* pristine surface of amorphous Al2O3, surface Al atom (bonded to 3 O, and to Br of the adsorbate; 0.1 Å below the adsorbate-free surface's top heavy atom) beside reacted HBr (split into Br (on Al) and H (on O)), adsorbate coverage of 0.90 per nm²: HSE06 ΔSCF on r2SCAN+rVV10 geometries (remark: its lab check passed, but had no case like this; one small patch, and a learned potential made the glass; other products may be lower) XPS chemical shift of Al 2p3/2 from the substrate component -0.10 eV